When acetylacetone (enol) adsorbed on disordered RuO2 on Ru(0001) with an OH density of 3.8 nm⁻² (ruthenium native-oxide model) (surface cell area 1.57 nm²) is calculated with r2SCAN+rVV10 (remark: one patch of a glass that a learned potential made), the d(O_ads–Ru_surf), shortest is 2.21 Å, the d(H_ads–O_surf), shortest is 2.09 Å, the d(O_ads–H_surf), shortest is 2.24 Å and the net Bader charge of the adsorbed molecule is 0.15 e. We ran r2SCAN+rVV10 on RuO4 adsorbed on a full inhibitor layer of HCOOH (bound by HCOOH → CHO2* + ½ H2; 7.6 per nm²) on bare Ru(0001) slab (surface cell area 1.57 nm²) and found that its d(O_ads–Ru_surf), shortest is 1.96 Å, its precursor Ru height above the top non-hydrogen atom of the undisturbed layer is 1.0 Å and its net Bader charge of the adsorbed molecule is -0.73 e.